Simulation summary

NiAu4Ag (P4/mmm), +1.5% shear strain between [100] and [001] | r2SCAN | avg. NN distance rNN: 2.756 angstrom | shortest Ni–neighbor distance in the first coordination shell: 2.626 angstrom | longest Ni–neighbour distance in the first coordination sphere: 2.903 angstrom
trigonal TiPt2S3Se3 (P3m1), (0001) in-plane biaxial strain of -4.5%, no out-of-plane cell relaxation | r2SCAN+D3(BJ) | avg. NN distance rNN: 2.410 angstrom | shortest S–neighbor distance in the first coordination shell: 2.363 angstrom | longest S–neighbour distance in the first coordination sphere: 2.393 angstrom
rhombohedral MgBeZn2Se4 (R3m), constrained to the MgBeZn2S4 lattice | HSE06 | avg. NN distance rNN: 2.276 angstrom | Se-site bond length averaged over the 4 nearest neighbours: 2.322 angstrom
tetragonal BaCdBiF (P4/nmm), constrained to the BaMgBiF lattice | r2SCAN | avg. NN distance rNN: 2.850 angstrom | Cd-site bond length averaged over the 8 nearest neighbours: 3.153 angstrom